Simulation summary

Within rev-vdW-DF2, an ordered monolayer of the phosphonic acid C4H11O3P (R-PO(OH)2 → RPO3H* + ½ H2, R = butyl) on bare Cu(100) substrate (2-molecule cell, 5.26 molecules/nm²) (remark: this kind of calculation missed its lab check; such tilts were far too large; a proton has passed between the heads, so the equation gives their average form) is found to have a mean tilt of the tails from the surface normal of 14.5 degrees.